Simulation summary

harmonic transition-state theory on optB88-vdW//rev-vdW-DF2 run on reaction Rh(Me-amd)(CO)2* + O* → Rh(Me-amd)(CO)* + CO2* on Rh(111), Me-amd: N,N'-dimethylacetamidinate (remark: the same calculation in rev-vdW-DF2 missed its lab check on barriers; the saddle is only one stage's, and another may be higher; DFT didn't follow the whole path) finished: log10(kf/s⁻¹) at 200 °C, per site at unit coverages = -2.7, log10(kf/s⁻¹) at 300 °C, per site at unit coverages = 0.2, log10(kf/s⁻¹) at 400 °C, per site at unit coverages = 2.2, log₁₀(k_−1/s⁻¹), reverse step, per site with θ = 1 for each reacting adsorbate, T = 300 °C = 1.8
harmonic transition-state theory on optB88-vdW//rev-vdW-DF2 run on the reaction Ru(C2H5)Cp(CO)* → Ru(C2H5)(CO)* + (Cp)* on Ru(10-11) (remark: the same calculation in rev-vdW-DF2 missed its lab check on barriers; a bond is so stretched that an adsorbate may be little more than its pieces; the barrier may be far too high, as the path may not begin at the reactant's lowest pose; the path may not begin at the reactant's pose) finished: log10(kf/s⁻¹) at 200 °C = 2.5, log10(kf/s⁻¹) at 300 °C = 4.3, log10(kf/s⁻¹) at 400 °C = 5.5
harmonic transition-state theory on r²SCAN+rVV10//rev-vdW-DF2 run on reaction HCl* → Cl* + H* on Al/Ni-terminated NiAl(110) precovered with 8.5 O per nm², 0.94 nm² cell (remark: the same calculation in rev-vdW-DF2 missed its lab check on clean surfaces' barriers; the barrier may be too high, as the path starts above the reactants' lowest state; the surface itself rearranges; the layer rearranges into a higher form than its reference, and a lower one may exist) finished: log10(kf/s⁻¹) at 200 °C = 3.6, log10(kf/s⁻¹) at 300 °C = 5.0, log10(kf/s⁻¹) at 400 °C = 6.0, log10 of the probability of reaction per impinging gas molecule at 300 °C, provided the layer does not block it = -6.8
harmonic transition-state theory on r²SCAN+rVV10//rev-vdW-DF2 run on reaction MoCp2* + H* → Mo(Cp)* + CpH* on Mo(110) (remark: the same calculation in rev-vdW-DF2 missed its lab check on barriers; the saddle is only one stage's, and another may be higher; DFT didn't follow the whole path) finished: log10(kf/s⁻¹) at 200 °C, per site at unit coverages = -7.5, log10(kf/s⁻¹) at 300 °C, per site at unit coverages = -3.9, log10(kf/s⁻¹) at 400 °C, per site at unit coverages = -1.5, log₁₀(k_−1/s⁻¹), reverse step, per site with θ = 1 for each reacting adsorbate, T = 300 °C = 2.7
harmonic transition-state theory on r²SCAN+rVV10//rev-vdW-DF2 run on SiF2CH3* → CH3* + SiF2* on the Si-terminated (10-11) surface of hexagonal MoSi2 (remark: the same calculation in rev-vdW-DF2 missed its lab check on barriers) finished: log10(kf/s⁻¹) at 200 °C = 7.2, log10(kf/s⁻¹) at 300 °C = 8.0, log10(kf/s⁻¹) at 400 °C = 8.6, log₁₀(k_−1/s⁻¹), reverse step, per site with θ = 1 for each reacting adsorbate, T = 300 °C = 4.3
harmonic transition-state theory on optB88-vdW//rev-vdW-DF2 run on C2H2* → CHC* + H* on Al/Ir-terminated IrAl(110) (remark: the same calculation in rev-vdW-DF2 missed its lab check on barriers) finished: log10(kf/s⁻¹) at 200 °C = -3.1, log10(kf/s⁻¹) at 300 °C = -0.1, log10(kf/s⁻¹) at 400 °C = 2.0, log₁₀(k_−1/s⁻¹), reverse step, per site with θ = 1 for each reacting adsorbate, T = 300 °C = 2.8, log10 of the probability of reaction per surface impingement from the gas at 300 °C = 0.0
harmonic transition-state theory on r²SCAN+rVV10//rev-vdW-DF2 run on dissociation of adsorbed CH2CHCCH2 into adsorbed CH2CHCCH and H on Ir(211) (remark: the same calculation in rev-vdW-DF2 missed its lab check on barriers) finished: log10(kf/s⁻¹) at 200 °C = 10.0, log10(kf/s⁻¹) at 300 °C = 10.5, log10(kf/s⁻¹) at 400 °C = 10.8, log₁₀(k_−1/s⁻¹), reverse step, per site with θ = 1 for each reacting adsorbate, T = 300 °C = 3.6
harmonic transition-state theory on RPBE//rev-vdW-DF2 run on TiHNF* → TiNF* + H* on N/Ti-terminated TiN(100) finished: log10(kf/s⁻¹) at 200 °C = -4.1, log10(kf/s⁻¹) at 300 °C = -1.1, log10(kf/s⁻¹) at 400 °C = 1.1, log₁₀(k_−1/s⁻¹), reverse step, per site with θ = 1 for each reacting adsorbate, T = 300 °C = 8.3
harmonic transition-state theory on r²SCAN+rVV10//rev-vdW-DF2 run on dissociation of Al(N(CH3)2)2(Cp)* into Al(N(CH3)2)(Cp)* and N(CH3)2* on Al/Co-terminated CoAl(110) (remark: the same calculation in rev-vdW-DF2 missed its lab check on barriers; the program warned about an electronic state; the slab's lower magnetic state isn't used) finished: log10(kf/s⁻¹) at 200 °C = 6.1, log10(kf/s⁻¹) at 300 °C = 7.4, log10(kf/s⁻¹) at 400 °C = 8.4
harmonic transition-state theory on rev-vdW-DF2 run on surface reaction AlH(CH3CH(CH3)O)(ads) → AlH(ads) + CH3CH(CH3)O(ads) on Al3Ti(110) with Al termination (remark: this method missed its lab check on barriers; the saddle has no imaginary mode on a rigid slab) finished: log10(kf/s⁻¹) at 200 °C = 7.1, log10(kf/s⁻¹) at 300 °C = 8.0, log10(kf/s⁻¹) at 400 °C = 8.7, log₁₀(k_−1/s⁻¹), reverse step, per site with θ = 1 for each reacting adsorbate, T = 300 °C = 11.2
harmonic transition-state theory on optB88-vdW//rev-vdW-DF2 run on *SiI3OCH(CH3)2 → *CH3CH(CH3)O + *SiI3 on the Si-terminated (111) facet of C54-TiSi2 (remark: the same calculation in rev-vdW-DF2 missed its lab check on barriers; only an estimate, as no saddle converged) finished: log10(kf/s⁻¹) at 200 °C = 6.8, log10(kf/s⁻¹) at 300 °C = 7.8, log10(kf/s⁻¹) at 400 °C = 8.5, log₁₀(k_−1/s⁻¹), reverse step, per site with θ = 1 for each reacting adsorbate, T = 300 °C = 1.5, log10 of the probability of reaction per surface impingement from the gas at 300 °C = -2.4
harmonic transition-state theory on RPBE//rev-vdW-DF2 run on reaction AlH(Cp)* → Al(Cp)* + H* on Al-terminated θ-CuAl2(001) finished: log10(kf/s⁻¹) at 200 °C = 9.9, log10(kf/s⁻¹) at 300 °C = 10.4, log10(kf/s⁻¹) at 400 °C = 10.8, log₁₀(k_−1/s⁻¹), reverse step, per site with θ = 1 for each reacting adsorbate, T = 300 °C = 11.6